Computed values

bare m-HfO2(001) surface, surface Hf atom (bonded to 6 O, and to F of the adsorbate; 1.1 Å below the adsorbate-free surface's top heavy atom) beside reacted WF6 (split into F5OW (with O from the slab, on Hf) and F (on Hf)), coverage 0.95 per nm² / PBEsol ΔSCF on r²SCAN+rVV10 geometries (remark: its lab check passed, but had no case like this; the surface is metastable, as it has a lower form; its calibration, in a metal, may not carry over; other products may be lower; less sure for a transition metal in a compound) / Hf 4f7/2 binding energy (referenced to the vacuum level of the adsorbate-free surface, calibrated to one measured line) 21.63 eV